Computed values

Q: What does HISS give for a neutral Si-on-Sn antisite (next to 2 Si and 2 Sn) in SnSi2 (space group P2/m) (24-atom cell)?
A: The calculated largest spacing between adjacent energy levels near the Fermi level is 0.902 eV and the calculated ε(lowest unoccupied) − ε(highest occupied) is 0.902 eV.

Task: estimate the r2SCAN+SOC result for the Mo3Ta(110) surface (space group #225) (13.4 Å thick layer) (remark: doubtful: it includes the strain energy of another functional's geometry).
Answer: surface formation energy 3.0 J/m²

Task: estimate the SevenNet-l3i5 (machine-learned potential) result for NdIrInAlGa3 (space group Fmmm) (remark: not the ground state).
Answer: transverse sound velocity v_t of the polycrystalline aggregate 1.934 km/s and Debye temperature from elastic constants 238.2 K

Q: What does r²SCAN give for MgRhRuZr (space group #216)?
A: The average volume per atom is 16 A^3/atom.

Task: estimate the DD-RSH-CAM result for a neutral vacant titanium site (Va_Ti) in N2TiZn (space group #122) (40-atom supercell).
Answer: calculated ε(lowest unoccupied) − ε(highest occupied) 1.837 eV, M_tot per cell 4 Bohr magnetons and highest spin moment of any atom 0.695 Bohr magnetons

Q: What does vdW-DF give for a chlorine atom occupying a tellurium lattice site (Cl_Te) (next to 6 Te) in PbTe3 (space group #129) (1-in-24 replacement)?
A: The electronic density of states near the Fermi level (within about 0.4 eV) is 0.446 states/eV per atom.

Q: What does LDA give for the AgCd2GaO4(100) surface (space group #121) (5.1 Å thick layer)?
A: The ionization potential is 6.5 eV.

Q: What does PBEsol give for a neutral palladium-on-yttrium antisite defect (Pd_Y) in AlCuMg3PdY3 (space group #143) (27-atom supercell)?
A: The electronic density of states near the Fermi level (within about 0.4 eV) is 0.701 states/eV per atom.

Task: estimate the r²SCAN result for Hf2Fe7 (space group C2/m).
Answer: cell length a 4.814 angstrom, b-axis lattice constant 8.403 angstrom and c 6.327 angstrom

Task: estimate the r2SCAN+rVV10 result for the B4FeTa(11-20) surface (space group #191) (4.6 Å thick layer) (remark: doubtful: it includes the strain energy of another functional's geometry).
Answer: surface formation energy 2.8 J/m²

Task: estimate the r2SCAN+SOC result for the (10-10) surface of Mg3Y3Ir2Au (space group P-62m) (19.1 Å film) (remark: doubtful: it includes the strain energy of another functional's geometry).
Answer: surface formation energy 1.3 J/m²

Task: estimate the HSE06 result for a neutral nickel-on-iridium antisite defect (Ni_Ir) in IrNbNi4 (space group #216) (24-atom supercell).
Answer: electronic density of states near the Fermi level (within about 0.4 eV) 0.615 states/eV per atom

Task: estimate the HSE06 result for a thin (001)-oriented layer of Ge6Ta2Ti (approximately 14 Å in thickness, {0001}-oriented in the parent hexagonal frame, niobium in place of the outermost tantalum).
Answer: calculated band-gap energy 0.0 eV

Task: estimate the r²SCAN result for a neutral In interstitial in Y4Ni2InSn4 (space group P-1) (33-atom cell).
Answer: largest atomic shift in the host crystal 1.430 angstrom

Task: estimate the PET-OMAD-S (machine-learned potential) result for TlSe-type InKS2 (space group #140).
Answer: Hill-averaged shear modulus G_H 13.58 GPa, Young's modulus E in the Hill approximation 34.49 GPa, elastic stiffness constant C11 44.52 GPa, elastic stiffness constant C12 10.26 GPa, elastic stiffness constant C13 8.13 GPa and elastic stiffness constant C33 93.11 GPa

Q: What does PBEsol+D3 give for a neutral P vacancy in CdSiAsP (space group I212121) (32-atom cell, from the pure elements) (remark: doubtful: it includes the strain energy of another functional's geometry)?
A: The defect formation enthalpy ΔH_f is 2.8 eV.